DFT results

CeNBr (space group P4/nmm); r2SCAN+rVV10; shear modulus G 31.9 GPa; Young's modulus 76.7 GPa; transverse contraction ratio 0.20; theoretical density 6.30 g/cm3; inverse volume compressibility 23.5 GPa; Ranganathan–Ostoja-Starzewski anisotropy index 5.6
Lu$_{2}$CoGa$_{8}$ (space group P4/mmm, No. 123); r2SCAN; shear modulus G 54.9 GPa; Young's modulus 137 GPa; transverse contraction ratio 0.25; theoretical density 8.61 g/cm3; inverse volume compressibility 90.2 GPa; Ranganathan–Ostoja-Starzewski anisotropy index 0.08